Simulation summary

crystal	case	functional	remark	ground-state partial charge on W from Bader analysis [e]	Bader charge of W with the core hole (hole charge included) [e]	range (max − min) of W 4f7/2 shifts over like atoms in the initial-state approximation [eV]
bare W(110)	surface W atom (bonded to 10 W, and to Co of the adsorbate; level with the adsorbate-free surface's top heavy atom; one of 3 alike) beside the adsorbed product of the step Co(C5H5)(CO)* → Co(C5H5)* + CO* (earlier: CoCp(CO)2 dissociates at its bond to CO), coverage 0.88 per nm²	r2SCAN on r2SCAN+rVV10 geometries	the product may have lower forms	0.10	-0.50	0.07